Computed values

crystal, symmetry, system, theory, result, observed
tetragonal Al2AsSb, P-4m2, lattice parameters set to Ga2AsSb values, PBE, shear modulus (VRH average) 33.44 GPa; VRH Young's modulus 83.47 GPa; elastic tensor component C11 105.8 GPa; elastic tensor component C12 20.51 GPa; elastic tensor component C13 39.62 GPa, -
cubic calcium titanate, Pm-3m, -, PET-OMAD-S+D3(BJ) (machine-learned potential), shear modulus (VRH average) 112.1 GPa; VRH Young's modulus 281.0 GPa; elastic tensor component C11 376.8 GPa; elastic tensor component C12 96.70 GPa; elastic tensor component C44 96.52 GPa, "CaTiO3 (perovskite, Pnma): shear modulus 104 GPa"
GeSiO4, P-421m, -, r2SCAN+D3(BJ)-ATM, shear modulus (VRH average) 184.9 GPa; VRH Young's modulus 456.1 GPa; elastic tensor component C11 392.5 GPa; elastic tensor component C12 201.4 GPa; elastic tensor component C13 190.8 GPa, -
trigonal zinc tin nitride, P3m1, -, PET-OMat-S (machine-learned potential), shear modulus (VRH average) 62.64 GPa; VRH Young's modulus 160.8 GPa; elastic tensor component C11 228.2 GPa; elastic tensor component C12 92.99 GPa; elastic tensor component C13 64.98 GPa; elastic tensor component C33 216.2 GPa, -
Heusler GaCo2Mn, -, -, PET-OMat-S (machine-learned potential), shear modulus (VRH average) 101.4 GPa; VRH Young's modulus 260.0 GPa; elastic tensor component C11 278.6 GPa; elastic tensor component C12 158.4 GPa; elastic tensor component C44 144.1 GPa; ν_VRH 0.282, -
trigonal In2YN3, P-3m1, -, PBE, shear modulus (VRH average) 84.36 GPa; VRH Young's modulus 214.4 GPa; elastic tensor component C11 298.4 GPa; elastic tensor component C12 97.05 GPa; elastic tensor component C13 80.43 GPa, -
trigonal GaInCu2O4, P-3m1, -, PBEsol, shear modulus (VRH average) 43.56 GPa; VRH Young's modulus 118.8 GPa; elastic tensor component C11 188.0 GPa; elastic tensor component C12 86.43 GPa; elastic tensor component C13 110.8 GPa, -
cubic Zr2SrPbO6, Fm-3m, -, PBEsol, shear modulus (VRH average) 91.46 GPa; VRH Young's modulus 232.4 GPa; elastic tensor component C11 335.2 GPa; elastic tensor component C12 85.49 GPa; elastic tensor component C44 74.12 GPa, -
monoclinic FeBi2AlO6, C2/m, -, PET-OMat-S (machine-learned potential), shear modulus (VRH average) 65.06 GPa; VRH Young's modulus 165.2 GPa, -
B3N2P, Imm2, -, PET-MAD-S 1.6 (machine-learned potential), shear modulus (VRH average) 231.3 GPa; VRH Young's modulus 532.7 GPa, -
Sc2YN3, Immm, -, PBEsol, shear modulus (VRH average) 144.9 GPa; VRH Young's modulus 348.0 GPa; ν_VRH 0.201; longitudinal wave velocity of the polycrystalline aggregate 8.811 km/s; transverse elastic wave velocity in the polycrystal 5.389 km/s; Debye characteristic temperature from elastic data 768.4 K, -
monoclinic ZnCu7, P2/m, -, GFN1-xTB (tight binding), shear modulus (VRH average) 8.60 GPa; VRH Young's modulus 24.45 GPa, -
trigonal SnSi5, P3m1, -, PBE, shear modulus (VRH average) 48.08 GPa; VRH Young's modulus 118.5 GPa; elastic tensor component C11 140.0 GPa; elastic tensor component C12 44.91 GPa; elastic tensor component C13 33.30 GPa; elastic tensor component C33 163.0 GPa, -
tetragonal TaNa4O4, I4/m, -, SevenNet-0 (machine-learned potential), shear modulus (VRH average) 17.29 GPa; VRH Young's modulus 45.42 GPa; elastic tensor component C11 47.57 GPa; elastic tensor component C12 32.82 GPa; elastic tensor component C13 37.05 GPa; elastic tensor component C33 64.48 GPa, -
CsRbTeI6, F-43m, -, PET-OMat-S (machine-learned potential), shear modulus (VRH average) 4.44 GPa; VRH Young's modulus 11.04 GPa; elastic tensor component C11 11.82 GPa; elastic tensor component C12 4.82 GPa; elastic tensor component C44 5.21 GPa, -
tetragonal Co2RuTa, P4/mmm, -, PET-OMat-S (machine-learned potential), shear modulus (VRH average) 118.5 GPa; VRH Young's modulus 304.6 GPa; elastic tensor component C11 336.6 GPa; elastic tensor component C12 218.4 GPa; elastic tensor component C13 169.3 GPa; elastic tensor component C33 340.7 GPa, -